At the DFT-LDA level, the (100) surface of NiPS (No. 29) (film thickness 10.9 Å) (remark: doubtful: it includes the strain energy of another functional's geometry) shows a surface energy γ of 0.84 J/m^2.
At the DFT (r2SCAN) level, the (001) surface of FeAlGe (No. 129) (film thickness 16.4 Å) shows a surface energy γ of 1.49 J/m^2.
According to DFT-LDA, the (010) surface of AuCuF6 (No. 14) (film thickness 11.0 Å) (remark: doubtful: it includes the strain energy of another functional's geometry) has a surface energy γ of 0.93 J/m^2.
According to HSEsol, the (11-20) surface of YNi2CuGa4 (No. 166) (film thickness 10.1 Å) (remark: doubtful: it includes the strain energy of another functional's geometry) has a surface energy γ of 1.41 J/m^2.
According to DFT (r2SCAN), the (11-20) surface of ordered CdS0.75Te0.25 (No. 160) (film thickness 8.5 Å) has a surface energy γ of 0.32 J/m^2.
At the DFT-LDA level, the (100) surface of MnFeAl2 (I-4m2) (7.2 Å film) (remark: doubtful: it includes the strain energy of another functional's geometry) shows a surface energy γ of 2.40 J/m^2.
At the DFT-LDA level, the (11-20) surface of YNi4ZnSn2 (R-3m) (4.2 Å film) (remark: doubtful: it includes the strain energy of another functional's geometry) shows a surface energy γ of 1.73 J/m^2.
According to HSE12, the (010) surface of Au8Ag3Al2 (No. 65) (film thickness 7.5 Å) (remark: doubtful: it includes the strain energy of another functional's geometry) has a surface energy γ of 1.09 J/m^2.